Computed values

Q³ α-cristobalite SiO$_{2}$(101) surface (4.9 SiOH nm⁻²), band of the O-H stretch of weakly hydrogen-bonded OH bonded to Si (3 modes per cell) at the reacting site after the step O-SiMe3* + Si2Cl6 → O-Si(SiCl3)Cl2* + SiMe3Cl (earlier: SiMe3(NMe2) binds at O-H and loses NMe2 as HNMe2; SiCl3 = trichlorosilyl), cell area 1.6 nm² by r²SCAN+rVV10 (remark: such values missed their lab check in r2SCAN+rVV10; the product may have lower forms) → intensity-weighted mean harmonic frequency 3755 1/cm, harmonic wavenumber ν̃ of the deuterated analogue (D instead of H) 2735 1/cm
amorphous Al$_{2}$O$_{3}$ bearing OH, in a rearranged configuration, recoil ejection of H2O from the surface, single 1.923 eV recoil event, entire H$_{2}$O fragment knocked perpendicularly away from the surface, initially held by 1 O–Al bond with its O atom 1.98 Å lower than the highest atom, lateral cell area 1.11 nm², 0 K by r²SCAN molecular dynamics (remark: may be off, as the trajectory didn't conserve energy well; a learned potential made the glass) → height gain of the H$_{2}$O after 13.3 fs 0.55 Å, height gain of the H$_{2}$O after 31.3 fs 1.02 Å, height gain of the H$_{2}$O after 56.8 fs 1.51 Å, height gain of the H$_{2}$O after 86.8 fs 2.01 Å, height gain of the H$_{2}$O after 122.8 fs 2.51 Å, height gain of the H$_{2}$O after 161.8 fs 3.00 Å
interstitial Ag atom in fluorinated silicate glass (SiOF) containing 7% F, charge q = -1, E$_{F}$ − E$_{VBM}$ = E$_{g}$/2, mean of the per-cell minimum-energy sites by DFT-r2SCAN (remark: not checked against measurements; the glass is a bond-switching model) → dissolution energy relative to bulk Ag 4.67 eV, solution energy relative to a free silver atom 1.80 eV
wurtzite AlN, Li$_\text{Al}$-C$_\text{N}$ pair, charge -1, atom: C with 3 Al at 1.93 Å and 1 Li at 2.49 Å, part of the defect by PBEsol ΔSCF on r²SCAN geometries (remark: such values missed their lab check; less sure, as charge may have moved towards the hole) → C 1s core-level binding energy shift relative to substitutional C on the N site in charge state -1 1.92 eV
the reaction CH3OH* → CH3* + OH* on Hf/N-terminated HfN(100) by rev-vdW-DF2 → breaking C-O bond distance at the TS 1.93 Å, magnitude of the imaginary vibrational wavenumber at the saddle point, slab kept rigid 523 1/cm, q$_{ads}$(TS), net Bader charge -0.46 e, ZPVE correction to the forward barrier height -0.16 eV
aqueous conversion of [VF3(OH)(H2O)2]⁻ (distorted octahedral, triplet) to [VF3(OH)]⁻ (tetrahedral, triplet), reaction balanced with liquid water by ωB97M-V/SMD//B3LYP-D4 with no outer waters (remark: not checked against measurements) → standard-state Gibbs free energy change (25 °C) 11.6 kJ mol⁻¹
β-Si$_{3}$N$_{4}$(0001) functionalized with NH$_{2}$ at 6.0/nm² and NH at 6.0/nm², band of the bend of CH bonded to two C (mixed with the C-C stretch of CH bonded to two C; the 4th highest in wavenumber of 9 such; one mode per cell) at the reacting site after the step N-H* + SiPh(OMe)3 → N-SiPh(OMe)2* + MeOH, cell area 1.5 nm² by rev-vdW-DF2 (remark: not checked against measurements; the product may have lower forms) → out-of-plane IR intensity per cell 0.2 km/mol
gaseous La(NH2)(NMe2)2, name: amidobis(dimethylamido)lanthanum by binary-encounter-Bethe (BEB) theory on G0W0 levels//ωB97X-D3(BJ) (remark: not checked against measurements) → maximum total ionisation cross section by electron impact 27.8 Å², electron energy at the ionization cross section maximum 70 eV
4H-SiC (space group P63mc), Be on Si's site next to Mg on Si's site, 4H polytype, charge 0, spin 1, on the hexagonal site of Si and the hexagonal site of Si, about C1 symmetry, nucleus: C with 1 Be at 1.79 Å, 2 Si at 1.85 to 1.86 Å and 1 Mg at 2.14 Å, 3.58 Å from the atom with the most spin by DFT-HSE06 (remark: may be spin-contaminated) → isotropic ¹³C hyperfine coupling constant 6.52 MHz, axial component b of the carbon-13 hyperfine tensor (A∥ = a + 2b) 15.9 MHz, net unpaired spin inside the atomic Voronoi polyhedron 0.345 electrons, integrated s spin density inside the atomic PAW sphere 0.008 electrons, N$_{p}$↑ − N$_{p}$↓ in the atom's PAW sphere 0.182 electrons
N diffusion along the Σ19 (116)[1-10] symmetric tilt grain boundary in bcc Mo by DFT-r2SCAN (remark: this method missed its lab check) → diffusion activation energy along [1$\bar{1}$0], including any defect formation 0.79 eV, diffusion activation energy along [33$\bar{1}$], including any defect formation 2.50 eV, activation energy in the easiest direction minus the bulk value 0.00 eV, minimum Q$_{gb}$ plus segregation energy, relative to lattice diffusion -2.08 eV
diamond-cubic Ge (space group Fd-3m), P on Ge's site next to a vacancy of Ge, at the measured lattice, charge -3, C3v symmetry, local vibrational mode: the only one, 2-fold degenerate by RPBE → harmonic mode frequency ω (64-site supercell, Brillouin zone sampled at one point) 333 1/cm
ordinary C–C bond carrying an added F atom near the interface of SiO$_{2}$ on the polar surfaces of 4H-SiC (model 4), d = 1.1 Å into 4H-SiC, interface 1: SiO$_{2}$/Si-face 4H-SiC(0001) by DFT-HSE06 (remark: one site in one model; the passivant doesn't stay bonded at the defect; the defect moves or rebonds away from this site; not checked against measurements) → binding energy of F relative to a free F atom (positive if bound), charge state 0 before and after binding 1.72 eV, E$_{bind}$ relative to an isolated F atom (Fermi energy at the 4H-SiC VBM, positive for exothermic binding) 3.32 eV
a-InGaZnO$_{4}$ (6.9 OH/nm²), band of the antisymmetric C-H stretch of CH3 bonded to Si (6 modes per cell) at the reacting site after the step O-H* + SiMe3(NMe2) → O-SiMe3* + HNMe2, cell area 1.2 nm² by rev-vdW-DF2 (remark: one small patch, and a learned potential made the glass; the product may have lower forms) → average bond length for the stretching mode 1.104 Å
MoC (space group P$\bar{6}$m2), vacancy-mediated migration of In, occupying the C lattice site, associated with a missing C atom by DFT-r2SCAN (remark: this method missed its lab check; an upper bound) → Q at fixed vacancy concentration 2.13 eV
hydrogenated amorphous silicon carbonitride (SiCN:H) with 21% H (modelled as Si46N32C26H28), reaction Si-C + H2 → Si-H + H-C of one molecule with one Si-C bond, at one 1.9 Å bond picked for a low product, with the attacked Si bonded to 2 N and 2 C, and the leaving C to 3 Si at angles of 110° and 117° to the bond, at the transition state by r²SCAN+rVV10 (remark: the glass is a bond-switching model; other bonds change too) → net Bader charge of the silicon atom under attack 2.80 e, net atomic charge of the leaving C from Bader analysis -2.56 e, net Bader charge on the reacting molecule's attacking H 0.04 e, AIM charge on the hydrogen atom being transferred -0.14 e
gaseous IrCl3(NH2), name: amidotrichloroiridium by G0W0@ωB97X-D3(BJ)//ωB97X-D3(BJ) (remark: not checked against measurements) → negative of the energy of occupied level 19 relative to vacuum, counted from the highest, degenerate levels grouped 24.6 eV, negative of the energy of occupied level 20 relative to vacuum, counted from the highest, degenerate levels grouped 25.2 eV, negative of the energy of occupied level 21 relative to vacuum, counted from the highest, degenerate levels grouped 28.3 eV